Computed values

Al3P2As in P-3m1, +3% biaxial strain in the (0001) plane, other dimensions held / MACE-MPA-0 (machine-learned potential) / strain-induced change in total energy 19.55 meV/atom / average in-plane normal stress (+ tensile, − compressive) 5.770 GPa
cubic BaTiO3, +1% isotropic strain within the (111) plane / MACE-MPA-0+D3(BJ) (machine-learned potential) / strain-induced change in total energy 3.070 meV/atom / average in-plane normal stress (+ tensile, − compressive) 3.744 GPa
YSc3InN5 (yttrium scandium indium nitride) in No. 160, +1.2% isotropic strain within the (0001) plane / PBEsol / strain-induced change in total energy 4.471 meV/atom / average in-plane normal stress (+ tensile, − compressive) 5.052 GPa
In3GaN4 in P3m1, +1% biaxial strain in the (0001) plane / PET-OMat-S (machine-learned potential) / strain-induced change in total energy 2.291 meV/atom / average in-plane normal stress (+ tensile, − compressive) 2.422 GPa
GaAl4P5 (gallium aluminum phosphide) in No. 119, +0.5% isotropic strain within the (001) plane / PBE / strain-induced change in total energy 0.391 meV/atom / average in-plane normal stress (+ tensile, − compressive) 0.635 GPa
GeSi2N4 in Pm, +1.5% biaxial strain in the (100) plane, other dimensions held / MACE-MPA-0 (machine-learned potential) / strain-induced change in total energy 7.595 meV/atom / average in-plane normal stress (+ tensile, − compressive) 6.932 GPa
HgS (mercury sulfide) in No. 186, -1.5% isotropic strain within the (10-10) plane / PBEsol / strain-induced change in total energy 2.642 meV/atom / average in-plane normal stress (+ tensile, − compressive) -1.085 GPa
LaScIn6 in P4/mmm, +2.4% biaxial strain in the (001) plane / SevenNet-l3i5 (machine-learned potential) / strain-induced change in total energy 4.462 meV/atom / average in-plane normal stress (+ tensile, − compressive) 1.127 GPa